r²SCAN run on Ag-Ga compound AgGa2 [#123] finished: energy of formation = 0.05 eV/atom
r²SCAN run on Li3YS3 [R-3] finished: energy of formation = -1.84 eV/atom
r²SCAN run on YbCu2 [P63/mmc] finished: energy of formation = -0.21 eV/atom
r2SCAN+rVV10 run on strontium manganese germanide (SrMnGe) [#129] finished: energy of formation = -0.58 eV/atom